Simulation summary

DFT (r2SCAN) predicts that a neutral Fe vacancy (VFe) in Ba3LaFe2O9 (P-3m1) (30-atom cell) (remark: doubtful) has a DOS near EF (about ±0.4 eV) of 0.245 states/eV per atom, a spin polarization P close to the Fermi level of -82.11 % and a net spin magnetic moment per cell of 12 μ_B.
DFT (r2SCAN) predicts that a neutral Hf vacancy in HfTa5N6 (P-3m1) (48-atom cell) has a DOS near EF (about ±0.4 eV) of 0.289 states/eV per atom.
HISS gives Au incorporated on the Pd sublattice (AuPd) (site 2 of 2) in BaPd3Ge (Imma) (1 in 18) a DOS near EF (about ±0.4 eV) of 0.342 states/eV per atom.
AM05 predicts that a neutral Ni vacancy (VNi) (5-fold site) in Ni5Ge3 (P63/mcm) (32-atom cell) has a DOS near EF (about ±0.4 eV) of 0.439 states/eV per atom.